DFT results

O6 Pd2 Ti1 in C2/m by r²SCAN → net magnetic moment μ 0.0 μ_B/atom
Pt2TiO6 in P-31m, (0001) surface by r²SCAN (remark: may be polar) → E_surf 2.5 J m-2
rock-salt CaPo, carriers: electrons by PBEsol, with the gap widened to HSE06's → electronic part of the relative permittivity after widening the bandgap to that of HSE06 7.0, static dielectric constant ε0 with a scissor correction to the HSE06 gap 13.3
Cu1 F6 Pt1 in P-1 by r2SCAN+U → shear modulus 23 GPa, Young's modulus 60 GPa